First-principles data

crystal, system, method, remark, result
"bare α-quartz SiO2(0001), closed by siloxane bridges", "reaction HfCl4 → HfCl3* + Cl* (dissociative adsorption), 1.44 nm² cell", r2SCAN+rVV10, may be largely strain, length of the new Hf-O bond in the product 1.87 Å; length of the new Cl-Si bond in the product 2.08 Å
"hydroxylated m-ZrO₂(-111), bridging OH coverage 4.5 nm⁻²", "reaction O-H* + HfCp(OMe)3 → O-Hf(C5H5)(OMe)2* + MeOH (HfCp(OMe)3 = (cyclopentadienyl)trimethoxohafnium), 1.33 nm² surface unit cell", r2SCAN+rVV10, -, length of the new Hf-O bond in the product 1.93 Å